Computed values

Compound; Symmetry; System; Theory; Elastic strain energy [meV per atom]; Half-trace of the in-plane stress tensor (compression negative) [GPa]
AuMoZr2; #225; +1% biaxial strain parallel to (001); PET-OMat-S (machine-learned potential); 2.015; 1.684